First-principles data

GGA-PBEsol gives PbMnSe2 in I41/amd (remark: doubtful: the gap is so narrow that the bands may be inverted) a conduction-band effective mass of 0.18 m₀.
GGA-PBEsol predicts that Nb2PbO6 in R3 (+1% biaxial strain parallel to (0001), zero out-of-plane strain) (remark: doubtful) has a conduction-band effective mass of 5.57 m₀.
LAK predicts that Pb3Si3N8 in P-6 has a conduction-band effective mass of 0.26 m₀.
LDA predicts that InAsO4 in P3121 (ε_biax = +2.4% in the (0001) plane) has a conduction-band effective mass of 0.40 m₀.
GGA-PBE predicts that Sn2SiGeO8 in Immm (+1% biaxial strain in the (001) plane) has a conduction-band effective mass of 0.19 m₀.
GGA-PBEsol gives Al3Ga3PAs5 in P3m1 (constrained to the In3Al3PAs5 lattice) a conduction-band effective mass of 0.04 m₀.
optB88-vdW predicts that SnCu2MgS4 in I-4 ([001] axis strained uniaxially by +1.5%) has a conduction-band effective mass of 0.10 m₀.
GGA-PBE gives Al4PAs3 in Pmm2 a conduction-band effective mass of 0.31 m₀.
GGA-PBEsol predicts that zircon-type ScPO4 in I41/amd (remark: doubtful) has a conduction-band effective mass of 2.41 m₀.
GFN1-xTB (tight binding) gives ordered AgCl0.8Br0.2 in I4/mmm a conduction-band effective mass of 0.72 m₀.
GGA-PBE gives ordered CuIn0.5Al0.5O2 in Imm2 (ε_biax = -0.5% in the (100) plane) a conduction-band effective mass of 0.53 m₀.
GGA-PBE gives Ta2O5 in Pmm2 a conduction-band effective mass of 0.58 m₀.
GGA-PBEsol gives ZnCdMgS3 in P3m1 a conduction-band effective mass of 0.17 m₀.
optB88-vdW predicts that BiCuSeCl2 in Cmcm (constrained to the CuBiSCl2 lattice) has a conduction-band effective mass of 0.35 m₀.
GGA-PBEsol gives Zn2AsI in R3m (remark: doubtful: the gap is so narrow that the bands may be inverted) a conduction-band effective mass of 0.08 m₀.
vdW-DF predicts that BiNaNH in R3m has a conduction-band effective mass of 0.62 m₀.